Calculated properties

Compound  Space group  Case  expt.  Functional  Remark  Result
Cu3TaSe2S2  Cmm2  (110) surface  -  HSE06, as a correction to r2SCAN+rVV10  -  ionisation energy by HSE06 5.09 eV; electron affinity by HSE06 at the most stable face 2.52 eV
ScHCl2(0001)  #194  -  -  HSE06, as a correction to r2SCAN+rVV10  -  ionisation energy by HSE06 7.38 eV; electron affinity by HSE06 3.23 eV
MgIn2GeN4(210)  #7  -  -  HSE06, as a correction to r2SCAN+rVV10  -  ionisation energy by HSE06 6.08 eV; electron affinity by HSE06 3.77 eV
Bi3RuO7(001)  #20  -  -  HSE06, as a correction to r2SCAN+rVV10  from the mean of two faces 1.0 eV apart; about 0.7 eV more on a face of like energy  ionisation energy by HSE06 5.26 eV; electron affinity by HSE06 at the most stable face 4.26 eV
HoMnO4(100)  #141  -  -  HSE06, as a correction to r2SCAN+rVV10  4f levels left out  ionisation energy by HSE06 7.92 eV; electron affinity by HSE06 4.82 eV
monazite LaCrO4(001)  -  -  -  HSE06, as a correction to r2SCAN+rVV10  -  ionisation energy by HSE06 6.40 eV; electron affinity by HSE06 at the most stable face 4.09 eV
distorted-rutile NbO2(100)  #88  -  -  HSE06, as a correction to r2SCAN+rVV10  -  ionisation energy by HSE06 5.06 eV; electron affinity by HSE06 3.56 eV
ZrOTe(001)  #129  -  -  HSE06, as a correction to r2SCAN+rVV10  -  ionisation energy by HSE06 5.65 eV; electron affinity by HSE06 4.34 eV
ilmenite NaBiO3(0001)  -  -  -  HSE06, as a correction to r2SCAN+rVV10  -  ionisation energy by HSE06 6.86 eV; electron affinity by HSE06 at the most stable face 4.18 eV
HgCd2Se2S  Imm2  (010) surface  -  HSE06, as a correction to r2SCAN+rVV10  -  ionisation energy by HSE06 6.28 eV; electron affinity by HSE06 at the most stable face 5.19 eV
HgGa2S2(0001)  #166  -  -  HSE06, as a correction to r2SCAN+rVV10  -  ionisation energy by HSE06 5.50 eV; electron affinity by HSE06 at the most stable face 3.94 eV
Y2GeO5(20-1)  #15  against: InP  -  HSE06, as a correction to r2SCAN  -  ionisation energy by HSE06 7.63 eV; electron affinity by HSE06 1.83 eV
Rb2PbO3(110)  #36  -  -  HSE06, as a correction to r2SCAN+rVV10  -  ionisation energy by HSE06 4.03 eV; electron affinity by HSE06 at the most stable face 1.24 eV
RbBiO2(010)  #15  -  -  HSE06, as a correction to r2SCAN+rVV10  -  ionisation energy by HSE06 4.15 eV; electron affinity by HSE06 1.19 eV
Co3O2F4(100)  #14  -  -  HSE06, as a correction to r2SCAN+rVV10  -  ionisation energy by HSE06 7.63 eV; electron affinity by HSE06 at the most stable face 5.37 eV
Cu2BeGeTe4  I-4  (100) surface  -  HSE06, as a correction to r2SCAN+rVV10  -  ionisation energy by HSE06 4.92 eV; electron affinity by HSE06 4.24 eV
MgZn2S3(100)  #36  -  -  HSE06, as a correction to r2SCAN+rVV10  -  ionisation energy by HSE06 7.08 eV; electron affinity by HSE06 3.12 eV
CuGaSeS  I212121  (110) surface  -  HSE06, as a correction to r2SCAN+rVV10  -  ionisation energy by HSE06 5.81 eV; electron affinity by HSE06 4.02 eV
AgIn2AsTe2(001)  #119  -  -  HSE06, as a correction to r2SCAN+rVV10  -  ionisation energy by HSE06 5.07 eV; electron affinity by HSE06 4.55 eV
Ga2GeTe(110)  #122  -  -  HSE06, as a correction to r2SCAN+rVV10  -  ionisation energy by HSE06 4.88 eV; electron affinity by HSE06 at the most stable face 3.61 eV
gamma-GeTe  Pnma  (100) surface  GeTe (R3m): electron affinity = 4.2 eV (2e+20 carriers per cm³, from Al-Al2O3-GeTe junction, tunnelling)  HSE06, as a correction to r2SCAN+rVV10  -  ionisation energy by HSE06 4.39 eV; electron affinity by HSE06 at the most stable face 3.98 eV
Hg2CdZnS4  I-42m  (001) surface  -  HSE06, as a correction to r2SCAN+rVV10  -  ionisation energy by HSE06 6.07 eV; electron affinity by HSE06 at the most stable face 4.67 eV
ordered Hg0.2Cd0.8S(11-20)  #160  -  -  HSE06, as a correction to r2SCAN+rVV10  -  ionisation energy by HSE06 6.41 eV; electron affinity by HSE06 4.87 eV
SnGe4O9(100)  #5  -  -  HSE06, as a correction to r2SCAN+rVV10  -  ionisation energy by HSE06 8.10 eV; electron affinity by HSE06 at the most stable face 3.43 eV
BaAlH5(010)  #33  -  -  HSE06, as a correction to r2SCAN  -  ionisation energy by HSE06 5.11 eV; electron affinity by HSE06 1.46 eV
Cd4Te3Se  Pmm2  (010) surface  -  HSE06, as a correction to r2SCAN+rVV10  -  ionisation energy by HSE06 5.69 eV; electron affinity by HSE06 4.21 eV
1T-HfS2(0001)  #164  -  -  HSE06, as a correction to r2SCAN+rVV10  -  ionisation energy by HSE06 6.66 eV; electron affinity by HSE06 at the most stable face 5.07 eV
SrBi2Te4  R-3m  (0001) surface  -  HSE06, as a correction to r2SCAN+rVV10  -  ionisation energy by HSE06 5.48 eV; electron affinity by HSE06 4.36 eV
Tl2BiSbTe4(001)  #10  -  -  HSE06, as a correction to r2SCAN+rVV10  -  ionisation energy by HSE06 3.80 eV; electron affinity by HSE06 3.34 eV
ordered Mg0.2Hg0.8Te(100)  #119  -  -  HSE06, as a correction to r2SCAN+rVV10  -  ionisation energy by HSE06 5.32 eV; electron affinity by HSE06 4.73 eV
Li2TcF6  P42/mnm  (001) surface  -  HSE06, as a correction to r2SCAN+rVV10  edges about 1.5 eV deeper on a face of like energy  ionisation energy by HSE06 7.77 eV; electron affinity by HSE06 at the most stable face 3.41 eV
NiAl2O4  Imma  (001) surface  -  HSE06, as a correction to r2SCAN+U+rVV10  about 3.0 eV less on a face of like energy  ionisation energy by HSE06 9.50 eV; electron affinity by HSE06 at the most stable face 4.41 eV